At the GGA-PBEsol level, ZrSi3O8 [C2] (remark: doubtful) shows a harmonic average of the effective mass of holes over crystal directions of 2.250 m_0.
At the GGA-PBEsol level, monoclinic ScGa2In3N6 [C2/m] (+3% uniaxial strain along [001]) shows a harmonic average of the effective mass of holes over crystal directions of 0.619 m_0, an energy relative to the unstrained structure of 8.681 meV per atom and a σ_uniaxial (tensile > 0) of 8.098 GPa.
According to vdW-DF-cx, rhombohedral BaTiO3 (-1.2% biaxial strain in the (0001) plane) has a harmonic average of the effective mass of holes over crystal directions of 1.124 m_0, an energy relative to the unstrained structure of 4.063 meV per atom and a direction-averaged in-plane stress σip (positive for tension) of -4.475 GPa.
According to GFN1-xTB (tight binding), 3C-SiC [F-43m] (+0.5% biaxial strain in the (001) plane) has a harmonic average of the effective mass of holes over crystal directions of 0.724 m_0, an energy relative to the unstrained structure of 0.615 meV per atom and a direction-averaged in-plane stress σip (positive for tension) of 1.741 GPa. As measured, unstrained SiC (3C, F-43m) has a hole mass of 0.45 m_e.
At the GGA-PBE level, a two-dimensional (2D) nanosheet of BiSbI6 (-1% uniaxial strain along a shortest lattice vector) (remark: doubtful) shows a harmonic average of the effective mass of holes over crystal directions of 2.408 m_0.
At the AM05 level, Ti2SiO6 [C2] (remark: doubtful) shows a harmonic average of the effective mass of holes over crystal directions of 1.886 m_0.
At the GGA-PBEsol level, tetragonal WMoO6 [P4cc] (+1% biaxial strain in the (001) plane) (remark: doubtful) shows a harmonic average of the effective mass of holes over crystal directions of 5.239 m_0.
At the GGA-PBEsol level, monoclinic Sc2SnSiO7 [Cm] shows a harmonic average of the effective mass of holes over crystal directions of 2.148 m_0.
At the LDA level, rhombohedral Li2TaNbO6 [R-3] (remark: doubtful) shows a harmonic average of the effective mass of holes over crystal directions of 1.608 m_0.
According to revPBE, α-NaCoO2 (at 15 GPa) has a harmonic average of the effective mass of holes over crystal directions of 3.671 m_0.
At the GGA-PBEsol level, monoclinic In2Ga3N5 [C2] (-3% uniaxial strain along [010], other dimensions held) shows a harmonic average of the effective mass of holes over crystal directions of 0.214 m_0 and an energy relative to the unstrained structure of 9.116 meV per atom.
At the r²SCAN level, monoclinic Sc5InAlN7 [Cm] (-1.6% biaxial strain in the (001) plane) shows a harmonic average of the effective mass of holes over crystal directions of 0.570 m_0, an energy relative to the unstrained structure of 9.189 meV per atom and a direction-averaged in-plane stress σip (positive for tension) of -8.097 GPa.
According to LDA, orthorhombic WMoTe4 [Pmmn] (+1.5% uniaxial strain along [001], other dimensions held) has a harmonic average of the effective mass of holes over crystal directions of 1.245 m_0.
According to WC, β-NaFeO2-type LiInSe2 has a harmonic average of the effective mass of holes over crystal directions of 0.502 m_0.
At the GGA-PBEsol level, monoclinic Al6Sb5As [Pm] (+3% uniaxial strain along [100]) shows a harmonic average of the effective mass of holes over crystal directions of 0.164 m_0, an energy relative to the unstrained structure of 6.249 meV per atom and a σ_uniaxial (tensile > 0) of 2.391 GPa.
At the GGA-PBE level, orthorhombic ZrGeO4 [Cmmm] shows a harmonic average of the effective mass of holes over crystal directions of 1.805 m_0.
At the LDA level, orthorhombic AlPO4 [Pnma] shows a harmonic average of the effective mass of holes over crystal directions of 1.711 m_0.
According to GGA-PBEsol, rhombohedral TlGeI3 [R3m] (-0.8% uniaxial strain along [0001]) has a harmonic average of the effective mass of holes over crystal directions of 0.068 m_0, an energy relative to the unstrained structure of 0.130 meV per atom and a σ_uniaxial (tensile > 0) of -0.104 GPa.
At the PW91 level, AuGaS2 [R-3m] shows a harmonic average of the effective mass of holes over crystal directions of 0.548 m_0.
At the GLLB-SC level, monoclinic Zr2SiN4 [Pm] (remark: doubtful) shows a harmonic average of the effective mass of holes over crystal directions of 2.385 m_0.
At the GGA-PBEsol level, orthorhombic Ba3ZrTi2O9 [Cmm2] (+0.8% biaxial strain in the (100) plane) (remark: doubtful) shows a harmonic average of the effective mass of holes over crystal directions of 1.198 m_0.
According to GGA-PBEsol, tetragonal ScAlN2 [I41/amd] has a harmonic average of the effective mass of holes over crystal directions of 0.434 m_0.
According to r²SCAN, Li4Cl3Br [C2/m] (+1.2% biaxial strain in the (010) plane) (remark: doubtful) has a harmonic average of the effective mass of holes over crystal directions of 1.034 m_0.
At the WC level, trigonal LaScO3 [P3m1] (remark: doubtful) shows a harmonic average of the effective mass of holes over crystal directions of 1.998 m_0.
According to GGA-PBEsol, Zr4HfO10 [Immm] (remark: doubtful) has a harmonic average of the effective mass of holes over crystal directions of 0.703 m_0.
According to GGA-PBEsol, wurtzite MgTe [P63mc] (-1% biaxial strain in the (0001) plane) has a harmonic average of the effective mass of holes over crystal directions of 0.469 m_0.
According to GFN1-xTB (tight binding), rhombohedral GeSi4 [R3m] (-1.5% biaxial strain in the (0001) plane) has a harmonic average of the effective mass of holes over crystal directions of 0.279 m_0, an energy relative to the unstrained structure of 5.656 meV per atom and a direction-averaged in-plane stress σip (positive for tension) of -2.762 GPa.
According to GGA-PBE, Hf2ZrTiO8 [Cmm2] has a harmonic average of the effective mass of holes over crystal directions of 2.149 m_0.
According to LDA, Y2ScInN4 [P2/m] (-1.6% biaxial strain in the (001) plane) has a harmonic average of the effective mass of holes over crystal directions of 0.418 m_0, an energy relative to the unstrained structure of 8.665 meV per atom and a direction-averaged in-plane stress σip (positive for tension) of -6.930 GPa.
According to RPBE, cubic Sn3SiC4 [P-43m] has a harmonic average of the effective mass of holes over crystal directions of 0.507 m_0.
At the GGA-PBE level, Ba3CdTa2O9 [P-3m1] (remark: doubtful) shows a harmonic average of the effective mass of holes over crystal directions of 1.374 m_0.
At the GGA-PBE level, GaAl2PAs2 [Imm2] (on the lattice of InAl2PAs2) shows a harmonic average of the effective mass of holes over crystal directions of 0.175 m_0.